Computed values

Crystal, Space group, System, Method, Remark, Result, experiment
SiC, R3m, -, HSE06 hybrid DFT, -, calculated Eg (direct) 3.466 eV; hole effective mass mh* harmonically averaged over directions 0.618 mₑ, "SiC (3C, F-43m): smallest direct gap = 6.0 eV (298 K); SiC (α, hexagonal, P63mc): hole mass = 1 m_e"
orthorhombic ZnGeN2, Pna21, -, DD-RSH-CAM, -, calculated largest energy gap near the Fermi level 3.850 eV; calculated E_gap (HOMO-LUMO) 3.850 eV, band gap = 3.4 eV (direct)
D019 Fe3Ge, P63/mmc, "(10-11) surface, 9.0 Å film", PET-OMat-S (machine-learned potential), -, surface energy σ 1.9 J/m^2, -
HfTa2NbC4, R3m, "(11-20)-oriented surface, 7.9 Å film", DFT-LDA, -, mean density of states in a window of roughly ±0.2 eV centred on EF 0.357 states/eV per atom, -
Y3NiGa3Si2, P-62m, "(10-10)-oriented surface, 5.9 Å film", HSEsol, -, electron work function 3.5 eV, -
pyrite-type iridium(IV) oxide, -, "Ti substitutional on Ir, 1 in 16", PBEsol+DMFT, -, largest paramagnetic-state d-shell local moment at long times 0.020 μB; largest equal-time local magnetic moment of any d shell 1.147 μB, -
LaMnIn5, P4/mmm, "Hg substitutional on In (12-fold site), 1 in 20", r2SCAN meta-GGA, -, mean density of states in a window of roughly ±0.4 eV centred on EF 0.497 states/eV per atom; electron spin polarization in an energy window around EF -13.12 %; total spin moment per cell 13.87 μB; maximum atom-resolved spin moment 3.900 μB, -
MgV2O4, I4_1/amd, "Bi substitutional on Mg, 1 in 4", HSE06 hybrid DFT, not the ground state, mean density of states in a window of roughly ±0.4 eV centred on EF 0.032 states/eV per atom; electron spin polarization in an energy window around EF 99.99 %; total spin moment per cell 17 μB; maximum atom-resolved spin moment 1.839 μB, -